Simulation summary

gas-phase dissociation V(OiPr) → V + OiPr / B2GP-PLYP-D3(BJ)//ωB97X-D3(BJ) (remark: not checked against measurements; a ground state's spin is unsure) / ΔE_diss(0 K) 3.83 eV
CF3COOH/H(1 ML, fcc)/Co(0001), coverage 1.19 per nm², intact / rev-vdW-DF2 (remark: not checked against measurements; at best metastable, as a reacted form is lower in r2SCAN+rVV10) / adsorption energy (negative if bound) -0.31 eV
H2O adsorbed on Si/Ti-terminated C54-TiSi2(131) (axes a < b < c) / rev-vdW-DF2 / adsorption-induced change in zero-point energy 0.08 eV / net Bader charge of the adsorbate 0.01 e / ΔΦ_ads at an area of 1.11 nm² per adsorbate -0.45 eV / wavenumber of the stiffest harmonic adsorbate mode 3643 1/cm
amorphous InGaZnO4 (cooled at 3 K/ps), O atom (bonded to 1 In, 1 Ga and 2 Zn; 3.78 Å from the defect) at interstitial H (charge +1; as a hydroxyl; nearest metals In at 2.3 Å, Zn at 2.4 Å, Zn at 2.4 Å, Ga at 2.7 Å and In at 2.8 Å) / r2SCAN meta-GGA (remark: not checked against measurements; a learned potential made the glass; includes a lasting rearrangement of the glass; without the cell's charged background, about 0.2 eV higher per unit of positive charge; with the core hole its sign may differ) / initial-state ΔBE(O 1s) vs. the O mean in the defect-free film 0.12 eV / O 1s binding energy shift in the initial-state approximation, relative to the same atom without the defect -0.04 eV
amorphous In-Ga-Zn oxide (In:Ga:Zn = 2:1:1), O atom (bonded to 2 In and 1 Ga; 2.68 Å from the defect) at an O vacancy (charge 0; the missing O was bonded to 1 In, 1 Ga and 2 Zn; nearest metals In at 1.5 Å, Ga at 1.8 Å, Zn at 1.8 Å, Zn at 2.8 Å and Ga at 3.7 Å) / LAK on r2SCAN geometries (remark: such values missed their lab check; a learned potential made the glass) / ¹⁷O quadrupolar coupling constant C_Q 3.67 MHz
interstitial Co in amorphous SiOCN containing 11% H, Fermi level at mid-gap / PBEsol on r2SCAN geometries (remark: not checked against measurements; the glass is a bond-switching model; this method may prefer other sites) / most stable charge state 0.00 e
gas-phase reaction HfCl3(NHMe) → HfCl3 + NHMe / a collision-limit estimate on CCSD(T)//PBE0-D3(BJ) (remark: not checked against measurements) / log10 of an upper bound on the high-pressure rate constant in s⁻¹ at 200 °C -28.4 / log10 of an upper bound on the high-pressure rate constant in s⁻¹ at 300 °C -20.2 / log10 of an upper bound on the high-pressure rate constant in s⁻¹ at 400 °C -14.5
P-doped silica glass (PSG, atomic P/Si = 1/8, Si32P4O74 supercell), one triplet O2 molecule, at one cell's lowest site, centred 3.21 Å from the nearest atom of the undisturbed glass, closest contact O to O 3.22 Å / r2SCAN on r2SCAN+rVV10 geometries (remark: not checked against measurements; the glass is a bond-switching model; the search can miss sites where the gas takes an electron or reacts) / solution energy (relative to the free gas, negative if bound) -0.13 eV
Zr(NMe2)4 adsorbed on α-cristobalite SiO2(101) with 4.9 Si-CH3 per nm², coverage 0.61 per nm², intact / r2SCAN+rVV10 / deformation energy of the surface 0.02 eV / adsorbate deformation energy 0.03 eV / interaction energy between the deformed adsorbate and the deformed surface -0.64 eV / E_ads,nl (nonlocal dispersion part of the adsorption energy) -0.46 eV
reaction Ru(C6H6)(chd)* → Ru(cyclo[CCHCHCHCHCH])(chd)* + H* on Ru(0001) precovered with 10.1 H per nm², 1.59 nm² cell, chd: 1,3-cyclohexadiene / rev-vdW-DF2 (remark: this method missed its lab check on clean surfaces' barriers; the search may have missed a lower arrangement of the layer; any barrier to entering the layer is left out) / transition-state energy referenced to the vapor-phase reactant -0.73 eV
amorphous silicon nitride with 20 at.% incorporated H (SiN:H, simulated as Si44N62H26), reaction Si-H + CH3OH → Si-OCH3 + H2 of one molecule with one Si-H bond, at one 1.47 Å bond picked for a low transition state, with the attacked Si bonded to 1 H and 3 N, and the leaving H to 1 Si / transition-state theory on r2SCAN+rVV10 (remark: not checked against measurements; the glass is a bond-switching model; may be several orders of magnitude too high; no tunnelling or back reaction) / log10 of the reaction rate constant k in s⁻¹ at 25 °C, starting from the molecular precursor state beside the bond -18.1 / decadic logarithm of the rate in s⁻¹, normalised per bond, with the dissolved molecules in equilibrium with 1 bar of gas at 25 °C -18.1
an isolated pair of neutral H and Sb atoms, lowest electronic state found, relative to the separate atoms / scalar-relativistic LDA (remark: not checked against measurements) / energy relative to the separated atoms at R = 1.2 Å 1.019 eV / energy relative to the separated atoms at R = 1.3 Å -0.849 eV / energy relative to the separated atoms at R = 1.4 Å -1.995 eV
an isolated pair of neutral Be and V atoms, lowest electronic state found, relative to the separate atoms / scalar-relativistic CCSD(T) (remark: not checked against measurements; less sure, as one determinant describes the pair poorly) / energy relative to the separated atoms at R = 1.2 Å 8.758 eV
GaP, O substitutional on P adjacent to a Ga-site vacancy, in its lowest form at each charge / HSE06 hybrid DFT (remark: not checked against measurements) / P_min (q = -2, EF at VBM), lowest principal value of the elastic dipole tensor Pij (P > 0 for expansion) -16.1 eV / middle principal elastic dipole moment at charge -2, Fermi level at VBM (sign convention: positive expands the crystal) -16.1 eV / largest principal elastic dipole component, q = -2, Fermi level referenced to and set at the VBM (positive sign for lattice dilation) -8.0 eV
gaseous ZrS, name: zirconium monosulfide / B2GP-PLYP-D3(BJ)//ωB97X-D3(BJ) (remark: not checked against measurements; spin-contaminated) / vertical detachment energy of the anion 1.35 eV
reaction C2H4* → 2 CH2* on Si-terminated ZrSi2(021) (axes c < a < b) / optB88-vdW//rev-vdW-DF2 (remark: not checked against measurements) / energy change of the surface reaction, each species adsorbed on its own -0.16 eV
bare Cu2O(111), ordered monolayer of the carboxylic acid C12H24O2 (R-COOH → RCOO* + H*, R = undecyl, H* on a surface anion) / rev-vdW-DF2 (remark: not checked against measurements; a non-stoichiometric surface may be more stable; a small difference, which magnifies errors; at one density or more, not every molecule is bonded to the surface; at one density or more, protons moved, so the layer isn't quite the equation's product; at one density or more, includes a rearrangement of the surface) / differential reaction energy per molecule from 3.23 to 4.84 molecules/nm² (negative = favorable) -1.7 eV
wurtzite-type AlN with lanthanum substituted on 8.33% of the cation sites, (0001) film at -2% biaxial strain, one quasi-random Al44La4N48 cell, lowest unconstrained path found for polarization reversal in 48 formula units / r2SCAN meta-GGA (remark: not checked against measurements) / energy barrier to polarisation reversal, ΔEb 53.4 meV per formula unit
CH3C(O)OOH + Si(SiH3)(OSiH3)3 → CH3COOH + Si(OSiH3)4 (in water), undissociated molecules at 1 mol/L in pure water, no explicit solvent / DLPNO-CCSD(T)/CBS//B3LYP-D4 plus ωB97M-V/SMD solvation (remark: checked against only a few measurements) / ΔG of reaction (25 °C) -556.5 kJ/mol
macedonite (O3PbTi), Ni substitutional on Pb / HSE06 hybrid DFT (remark: this method missed its lab check on levels) / spectral width of the emission at T = 300 K (h⁺ capture, initial q = -1) 0.74 eV
In–Tl pair (neutral atoms, isolated), lowest electronic state found, relative to the separate atoms / scalar-relativistic ωB97M-V (remark: not checked against measurements; lacks spin-orbit coupling, which matters here) / energy relative to the separated atoms at R = 1.2 Å 145.3 eV / energy relative to the separated atoms at R = 1.3 Å 94.58 eV / energy relative to the separated atoms at R = 1.4 Å 61.48 eV / energy relative to the separated atoms at R = 1.5 Å 40.08 eV / energy relative to the separated atoms at R = 1.6 Å 26.13 eV / energy relative to the separated atoms at R = 1.8 Å 10.90 eV
gaseous C6HF5, name: pentafluorobenzene / ωB97X-D3(BJ) / energy of zero-point vibrations 1.653 eV
Ti(NH2)Cl2(a) → Ti(NH)Cl2(a) + H(a) on TiN(100)-N/Ti / RPBE//rev-vdW-DF2 / activation energy from the adsorbed reactant 1.01 eV
gaseous SiHBr2, name: dibromosilyl radical / r2SCAN-D4//ωB97X-D3(BJ) (remark: not checked against measurements) / vertical IP 8.69 eV / electron affinity at the fixed neutral geometry 1.47 eV / adiabatic electron affinity EA_ad 2.35 eV / vertical detachment energy of the anion 2.99 eV
AlN(0001), with NH2 on three in four of the top Al atoms and NH3 on the rest, reaction N-H* + MoOCl4 → N-MoOCl3* + HCl, 1.00 nm² cell / HSE06-D3(BJ)//r2SCAN+rVV10 (remark: not checked against measurements; other bonds change too; the polar slab has an unscreened field) / net reaction energy with reactants and products at infinite separation -1.06 eV
the aqueous cleavage of the Si-O bond of Si(OH)F2-OSiH3 (a cluster model of SiO2) by water (helped by H3PO4), 3 further explicit waters, etchant at 1 mol/L, associative path / ωB97M-V/SMD//B3LYP-D4 (remark: this method missed its lab check) / in vacuo electronic energy contribution to the free energy of activation at 25 °C -27.8 kJ/mol / continuum solvation component of the Gibbs free energy barrier at 25 °C 13.1 kJ/mol / zero-point correction to the Gibbs free energy barrier at 25 °C 13.1 kJ/mol / finite-temperature enthalpy correction to the Gibbs free energy barrier (without ZPVE) at 25 °C -5.6 kJ/mol / −TΔ‡S (25 °C) 66.7 kJ/mol
V–Re pair (neutral atoms, isolated), lowest electronic state found / scalar-relativistic r2SCAN / highest occupied one-electron energy level at an internuclear separation of 0.7 Å -3.17 eV / highest occupied one-electron energy level at an internuclear separation of 0.8 Å -3.67 eV / highest occupied one-electron energy level at an internuclear separation of 0.9 Å -3.75 eV / highest occupied one-electron energy level at an internuclear separation of 1 Å -3.71 eV / highest occupied one-electron energy level at an internuclear separation of 1.1 Å -3.68 eV / highest occupied one-electron energy level at an internuclear separation of 1.2 Å -3.71 eV
the reaction SiClN(CH3)2* → N(CH3)2* + SiCl* on Si-terminated Mo3Si(110) / rev-vdW-DF2 (remark: this method missed its lab check) / activation energy from the adsorbed reactant 0.71 eV
Mg-Ti co-doped wurtzite GaN with 25% Mg and 25% Ti on the cation sites, stress-free, one quasi-random Ga24Mg12Ti12N48 cell, lowest unconstrained path found for polarization reversal in 48 formula units / r2SCAN meta-GGA (remark: not checked against measurements) / energy barrier to polarisation reversal, ΔEb 79.2 meV per formula unit
polar orthorhombic HfO2 (space group 29) with cation-site Mg at 3.12% and compensating O vacancies on 1.56% of the O sublattice, (001) film at -3% biaxial strain, one quasi-random Hf31MgO63 cell, single domain, axis 1 the long one and 3 along the polarization as counted from fluorite / DFT-LDA (remark: not checked against measurements) / piezoelectric stress constant e33 -0.43 C/m2 / piezoelectric stress constant e31 -0.28 C/m2 / piezoelectric stress constant e32 -1.54 C/m2 / piezoelectric stress constant e15 0.11 C/m2 / piezoelectric stress constant e24 0.92 C/m2
(10-14) MgCl2, reaction Mg(Me2amd)2* → Mg vacancy + Mg(Me2amd)2(g) (Me2amd = N,N'-dimethylacetamidinate) at a top Mg atom (originally bonded to 5 Cl), 1.56 nm² cell / ωB97M-V//r2SCAN+rVV10 (remark: not checked against measurements) / E_des(etch product) 3.29 eV
the gas-phase dissociative ionization e⁻ + Fe(CO)3(SMe2) → Fe(CO)2(SMe2) + CO⁺ + 2 e⁻ / ωB97M-V//ωB97X-D3(BJ) (remark: not checked against measurements; a ground state's spin is unsure) / thermodynamic threshold energy at 0 K 15.60 eV